crystal  case  method  remark  result
bare W(110)  inhibitor layer of CF3C2H4SH (bound by CF3C2H4SH → C3H4SF3* + ½ H2), 1.48 nm² cell, 0.7 molecules per nm²  r2SCAN+rVV10  its electronic state is in doubt  surface coverage θ from the molecules' van der Waals radii 0.17; maximum pinhole diameter 9.4 Å; mean h_top of the molecules, measured from the surface 6.0 Å
step in which adsorbed NH2 and adsorbed O react to give adsorbed NH and adsorbed OH on Al/Rh-terminated RhAl(110)  -  harmonic transition-state theory on rev-vdW-DF2  this method missed its lab check on barriers  log10 of the forward reaction rate per site in s⁻¹ at unit coverages and 200 °C 2.1; log10 of the forward reaction rate per site in s⁻¹ at unit coverages and 300 °C 3.9; log10 of the forward reaction rate per site in s⁻¹ at unit coverages and 400 °C 5.3; lg(k_rev/s⁻¹) at 300 °C, site-normalised, unit coverages 4.4
boron-doped zinc blende Al0.67Sc0.33N, 2.08 at.% on the cation sublattice  fully relaxed, single Al31Sc16BN48 SQS  HSE06 on r2SCAN+rVV10 geometries  not checked against measurements  VBM position with the wurtzite VBM as zero, anion-aligned -0.27 eV; conduction-band offset relative to the wurtzite phase, aligned at the anions -0.48 eV
Si dangling bond (backed by two N and one O) with B in place of the Si near the interface of Si4O5N2 on Si(001)  4.1 Å deep in a-Si4O5N2, measured from interface 1  r2SCAN  one site in one model; not checked against measurements  passivation reaction energy (negative if exothermic) exchanging atoms with α-rhombohedral B and Si (Fermi level at mid-gap of Si) -0.82 eV
α-cristobalite SiO2(101) with 4.9 single silanols per nm²  band of the O-Si stretch of SiH3 bonded to O (mixed with the Si-O stretch of O bonded to Hf and Si; symmetric Hf-O stretch of O bonded to Hf and Si; one mode per cell) at the reacting site after the step Hf-O-H* + SiH3(NiPr2) → Hf-O-SiH3* + HNiPr2 (earlier: HfCl4 binds at O-H and loses Cl as HCl, then H2O replaces the grafted group's Cl with OH, releasing HCl (three times)), 1.6 nm² cell  r2SCAN+rVV10  not checked against measurements; the product may have lower forms  per-cell infrared absorption intensity for light polarized normal to the surface 4.7 km/mol
neutral N atom interacting with a second neutral N atom in vacuum  collision: head-on, energy: CM frame, electronic state: lowest found  scalar-relativistic ωB97M-V  not checked against measurements  r_min at 1 eV 0.824 Å; r_min at 3 eV 0.807 Å; r_min at 10 eV 0.761 Å; r_min at 30 eV 0.679 Å; r_min at 100 eV 0.543 Å; r_min at 300 eV 0.3856 Å
a-InGaZnO (In:Ga:Zn = 2:1:2)  Zn atom (with a share of the trapped electrons; neighbours O at 2.02, 2.07 and 2.08 Å; nearest metal Zn at 2.51 Å; 1.6 Å from the defect) at an O vacancy (charge 0; the missing O was bonded to 2 In and 2 Zn; nearest metals Zn at 1.6 Å, Zn at 1.7 Å, In at 1.9 Å, In at 2.6 Å and Ga at 3.4 Å)  r2SCAN  such values missed their lab check; a learned potential made the glass  ⁶⁷Zn NMR quadrupolar coupling parameter C_Q 18.7 MHz; quadrupole asymmetry parameter η 0.23
a-InGaZnO (In:Ga:Zn = 1:1:4)  interstitial H (charge 0; as H on metal; nearest metals Zn at 1.8 Å, Zn at 1.8 Å, Ga at 3.1 Å, In at 3.1 Å and Zn at 3.2 Å)  HSE06 on r2SCAN geometries  not checked against measurements; a learned potential made the glass; the structure isn't a minimum in HSE06; this form is never the stable one in HSE06  standard deviation of the complete electron paramagnetic resonance line shape from hyperfine coupling to indium, gallium and hydrogen nuclei 15.2 mT; RMS field spread σB of the whole In, Ga and H EPR hyperfine pattern about its center of gravity (largest single-nucleus contribution excluded) 5.8 mT; participation ratio P of the spin distribution (~160-atom cell, whole cell = 1) 0.039